First-principles data

[rVV10] TiTe3 (P21/m), at 2 GPa (remark: without LO-TO splitting): top zone-centre optical mode = 247 cm⁻¹
[r2SCAN] Ta2V3 (No. 69) (remark: without LO-TO splitting): top zone-centre optical mode = 250 cm⁻¹
[PBEsol] Ba2TlTaO6 (No. 225): formation energy per atom = -2.50 eV per atom
[SevenNet-0+D3(BJ) (machine-learned potential)] W4Se5STe2 (No. 1): formation energy per atom = -0.56 eV per atom
[MN15-L] ZrCu2Ni2Ga (No. 44): calculated energy band gap = 0.00 eV
[BEEF-vdW] AuGeTe4 (No. 12): V/N = 29.1 Å³ per atom
[PET-OMat-S (machine-learned potential)] TiIrPtFe (No. 47): isotropic shear modulus μ (Hill approximation) = 114.0 GPa, Hill Young's modulus EH = 269.0 GPa, Hill-averaged Poisson ratio = 0.180, longitudinal sound velocity vl (polycrystalline) = 4.491 km s⁻¹, transverse elastic wave velocity in the polycrystal = 2.807 km s⁻¹, θD from elastic constants = 381.2 K
[r2SCAN+SOC] La2ScGe2 (No. 71): D(E) averaged from about 0.2 eV below to about 0.2 eV above EF = 0.863 states/eV per atom
[PBEsol] Hf3Nb3Au2 (R32): B0 = 171 GPa
[HSE06+D3(BJ)] NbVO5 (No. 31): formation energy per atom = -2.44 eV per atom
[r2SCAN] Hf2C (No. 136): calculated density = 12.50 g/cc, mean nearest-neighbour distance = 2.275 Å, a-axis length = 5.405 Å, lattice parameter c = 3.354 Å, avg. NN distance at the Hf site (3 neighbors) = 2.280 Å
[r2SCAN] Ca2Pd (I4/mmm): V/N = 28.4 Å³ per atom
[r2SCAN] BaHfV2O8 (No. 164), biaxial ε∥ = +1%, (10-10) plane: lowest zone-centre optic mode frequency (negative when imaginary) = 21.51 cm⁻¹, ⟨ε∞⟩ = 3.593, static refractive index n(0) averaged over directions = 1.896
[BEEF-vdW] Sr2SnS4 (Ama2): formation energy per atom = -1.52 eV per atom
[optPBE-vdW] GaCl2I (No. 12), under 4.5 GPa pressure: calculated direct gap Eg,dir = 2.669 eV
[MACE-MPA-0 (machine-learned potential)] SnPb3Se2Te2 (No. 42): V/N = 33.2 Å³ per atom